Calculated properties

According to r²SCAN, Ba2LuTaO6 (space group P21/c) has a computed least direct gap of 3.25 eV. According to r2SCAN+rVV10, Mn2IBr2F (space group Cm) has a density of 4.79 g/cm³, an energy above competing phases of 109 meV/atom and a cohesive energy of 3.47 eV/atom. According to r²SCAN, Pt2AcSi (space group Cmcm) has a computed band gap of 0.00 eV. At the a test of r2SCAN+U's magnetic order (no splitting calculated) level, Cr2ClF5 (space group C2) shows a mean altermagnetic splitting in HSE06 of 0.000 eV. At the PBE force theorem, mean field level, cubic perovskite calcium ferrate(IV) (transition: Curie) shows a mean-field Curie temperature by the force theorem of 1150 K. According to PBE, CoGe (cobalt monogermanide) (space group P6/mmm) has a volume of 13.9 Å³ per atom. Experimentally, CuCl (F-43m) has a cohesive energy of 144.4 kcal/mol (298 K). Experimentally, CuCl (nantokite, F-43m) has a density of 4.136 g/cm³ (298 K). According to r²SCAN, CuCl (copper monochloride) (space group I4_1/a) has a density of 4.09 g/cm³ and a cohesive energy of 3.14 eV/atom. According to r²SCAN, Cu2Zr7Te2 (space group C2/m) (spin polarisation off) has a computed band gap of 0.00 eV.